FeNa$_{2}$O$_{4}$ (Cmcm), neutral Na vacancy (6-fold site), 28-atom supercell, referenced to the pure elements / PBE / E$_{f}$: 3.55 eV
Sn$_{2}$Ge$_{3}$Si$_{3}$ (Pm), neutral antisite Sn on the Si sublattice (next to 1 Ge and 3 Sn), 32-atom supercell, referenced to the pure elements / SevenNet-0 (machine-learned potential) / E$_{f}$: 0.20 eV
stannite SnZnCu$_{2}$S$_{4}$, neutral Zn vacancy, 32-atom supercell, referenced to the pure elements / PBE+D3 (remark: doubtful: it includes the strain energy of another functional's geometry) / E$_{f}$: 2.22 eV
TaNbCN (R3m), neutral Ta-on-Nb antisite, 28-atom cell, from the pure elements / PBEsol / E$_{f}$: 0.07 eV
TiSiO$_{4}$ (P$\bar{6}$m2), neutral O vacancy (next to 2 Si), 36-atom supercell, referenced to the pure elements / PBEsol (remark: doubtful: it includes the strain energy of another functional's geometry) / E$_{f}$: 5.49 eV
KH2OBr3 (Pc), neutral Br vacancy (site 3 of 3), 28-atom cell, from the pure elements / PBEsol / E$_{f}$: 1.16 eV
rock-salt CdS (Fm-3m), neutral Cd interstitial, 32-atom cell, S-rich / r2SCAN+D3(BJ) (remark: doubtful: it includes the strain energy of another functional's geometry) / E$_{f}$: 4.09 eV
ZrHfO$_{4}$ (Cmmm), neutral O vacancy (next to 2 Hf and 1 Zr), 24-atom supercell, referenced to the pure elements / SevenNet-l3i5 (machine-learned potential) / E$_{f}$: 6.90 eV
NbTa$_{3}$C$_{4}$ (R$\bar{3}$m), neutral Ta vacancy (site 1 of 2), 32-atom supercell, referenced to the pure elements / PBE / E$_{f}$: 4.31 eV
InTaScC (P$\bar{6}$m2), neutral Sc vacancy, 32-atom supercell, referenced to the pure elements / PBEsol / E$_{f}$: 4.54 eV
Mo$_{3}$WSe$_{3}$S$_{3}$Te$_{2}$ (Pm), neutral antisite S on the Se sublattice (site 3 of 3), 24-atom supercell, referenced to the pure elements / r2SCAN+rVV10 (remark: doubtful: it includes the strain energy of another functional's geometry) / E$_{f}$: -0.42 eV
Ta$_{4}$HfC$_{5}$ (C2/m), neutral N in an interstitial position, 30-atom supercell, referenced to the pure elements / PBEsol / E$_{f}$: 3.58 eV
ReO3-type WO$_{3}$, neutral W vacancy, W-rich limit, 32-atom supercell / PBE / E$_{f}$: 18.07 eV
MoWS$_{2}$Se$_{2}$ (P$\bar{6}$m2), neutral antisite Se on the S sublattice, 24-atom supercell, referenced to the pure elements / optB88-vdW (remark: doubtful: it includes the strain energy of another functional's geometry) / E$_{f}$: 0.77 eV
wurtzite MgO, neutral H in an interstitial position, O-rich limit, 48-atom supercell / optB88-vdW (remark: doubtful: it includes the strain energy of another functional's geometry) / E$_{f}$: 3.01 eV
SnSiO$_{4}$ (C222$_{1}$), neutral Cu in an interstitial position, 24-atom supercell, referenced to the pure elements / r2SCAN / E$_{f}$: 2.02 eV
GaInAs$_{2}$ (P3m1), neutral As self-interstitial, 36-atom supercell, referenced to the pure elements / PET-OMat-S+D3(BJ) (machine-learned potential) / E$_{f}$: 2.08 eV
stumpflite (PtSb), neutral Pt vacancy, Sb-rich limit, 32-atom supercell / MACE-MPA-0 (machine-learned potential) / E$_{f}$: -0.20 eV
Pb2SeTe (P1), neutral Pb vacancy (site 6 of 6), 24-atom cell, from the pure elements / r2SCAN / E$_{f}$: 2.33 eV
Zn$_{12}$Sc (C2/m), neutral Zn vacancy (14-fold site), Zn-rich limit, 26-atom supercell / PBEsol / E$_{f}$: 0.95 eV
TiSi (Cmmm), neutral H in an interstitial position, Ti-rich limit, 32-atom supercell / RPBE (remark: doubtful: it includes the strain energy of another functional's geometry) / E$_{f}$: 0.84 eV
theta-TaN (P-6m2), neutral N interstitial, 36-atom cell, N-rich / LDA (remark: doubtful: it includes the strain energy of another functional's geometry) / E$_{f}$: 3.03 eV
AlGa$_{3}$N$_{4}$ (P$\bar{4}$3m), neutral antisite Al on the Ga sublattice, 32-atom supercell, referenced to the pure elements / AM05 (remark: doubtful: it includes the strain energy of another functional's geometry) / E$_{f}$: -1.64 eV
Al$_{6}$Cu$_{5}$Rh (Pmmm), neutral antisite Al on the Cu sublattice (next to 8 Al, 5 Cu and 1 Rh), 24-atom supercell, referenced to the pure elements / r2SCAN (remark: doubtful: it includes the strain energy of another functional's geometry) / E$_{f}$: 1.30 eV
Mo$_{2}$W$_{2}$S$_{5}$Se$_{3}$ (Pm), neutral antisite S on the Mo sublattice (next to 5 S and 1 Se), 24-atom supercell, referenced to the pure elements / SevenNet-0+D3(BJ) (machine-learned potential) / E$_{f}$: 4.43 eV
rock-salt HfC (Fm-3m), neutral B interstitial, 32-atom cell, Hf-rich / PBE / E$_{f}$: 2.65 eV
NiCo$_{3}$GeSi$_{3}$ (R3), neutral Ge vacancy, 32-atom supercell, referenced to the pure elements / PBEsol / E$_{f}$: 1.02 eV
TiHfN$_{2}$ (P$\bar{6}$m2), neutral N self-interstitial, 36-atom supercell, referenced to the pure elements / PET-MAD-S 1.6 (machine-learned potential) / E$_{f}$: 3.93 eV
KNaSbNbO$_{6}$ (F$\bar{4}$3m), neutral antisite Na on the Nb sublattice, 40-atom supercell, referenced to the pure elements / r2SCAN / E$_{f}$: 13.50 eV
Ge$_{2}$SiN$_{4}$ (Cc), neutral antisite Si on the Ge sublattice (site 2 of 2), 28-atom supercell, referenced to the pure elements / SevenNet-l3i5 (machine-learned potential) / E$_{f}$: -2.42 eV
MoNbB$_{4}$ (Pmmm), neutral antisite Nb on the Mo sublattice, 24-atom supercell, referenced to the pure elements / PET-OMat-S (machine-learned potential) / E$_{f}$: -1.10 eV
CdMg$_{4}$Se$_{5}$ (Cm), neutral antisite Cd on the Mg sublattice (site 3 of 4), 30-atom supercell, referenced to the pure elements / PBE+D3(BJ) (remark: doubtful: it includes the strain energy of another functional's geometry) / E$_{f}$: 1.41 eV